Compound	Symmetry	Case	Functional	Remark	Result
BC2N	Pm	orbitals: B C N	r2SCAN+rVV10	-	exfoliation energy per unit area 23.6 meV Å⁻²; B s-projected share of the highest occupied states of the isolated monolayer 0.0 %; B p-orbital character of the VBM in the freestanding monolayer 21 %; C s-projected share of the highest occupied states of the isolated monolayer 0.0 %; C p-orbital character of the VBM in the freestanding monolayer 78 %; N s-projected share of the highest occupied states of the isolated monolayer 0.0 %
Ni21Ga2B6	Fm-3m	-	r2SCAN	-	formation enthalpy -0.29 eV atom⁻¹
Li11Sr2N5	Cmmm	-	DD-r2SCANH with spin-orbit coupling	-	calculated E_g 2.35 eV
Co2AsO6	C2/m	-	r2SCAN	-	ρ 5.01 g/cm^3; E_compound − E_competing phases 43 meV atom⁻¹; cohesive energy per atom 4.46 eV atom⁻¹
YNiSi2	Cmcm	-	r2SCAN	-	bulk modulus K 131 GPa
Bi2O2S	Pnma	-	r2SCAN+rVV10	-	formation enthalpy -1.11 eV atom⁻¹
CuSiB6	Cmce	-	HSEsol	-	volume per atom 8.8 Å^3/atom
ErZnF5	P21/m	-	HSE06	4f levels left out	calculated E_g 7.15 eV